r2SCAN+U predicts that Li2CdMoF8 (C2/m) has a magnetic moment per atom of 0.2 μ_B/atom. DFT (r2SCAN) gives CuU2Si2O10(OH)2·6H2O (P-1) a magnetic moment per atom of 0.0 μ_B/atom.